1. Bi1 Ga1 O6 Te1 (space group P312): hybrid DFT (HSE06) atomic volume 12.8 Å³ per atom